Mg3Ni2Mn3O8 in C222
functional: r2SCAN+U
formation energy: -2.17 eV/atom

ZnSnO in P3m1
functional: r2SCAN+rVV10
formation energy: -1.04 eV/atom

Sc2Re in P-3
functional: r²SCAN
formation energy: -0.13 eV/atom

CuIrO2 in R-3m
functional: r²SCAN
formation energy: -0.58 eV/atom

Nb15Al3Sn2 in R32
functional: r²SCAN
formation energy: -0.22 eV/atom

RhOF in P21/c
functional: r²SCAN
formation energy: -1.26 eV/atom

Na2TcPb in Pbcm
functional: r²SCAN
formation energy: -0.09 eV/atom

V5Sn2Sb in I4/mcm
functional: r²SCAN
formation energy: -0.04 eV/atom

PbRhO3 in Cmcm
functional: r²SCAN
formation energy: -1.02 eV/atom

ThCr2GeC in Cmcm
functional: PBEsol
formation energy: -0.33 eV/atom

ordered InTe0.5Se2.5 in P1
functional: r2SCAN+rVV10
formation energy: -0.40 eV/atom

Mn2Co4GeP in P4/mmm
functional: r²SCAN
formation energy: -0.32 eV/atom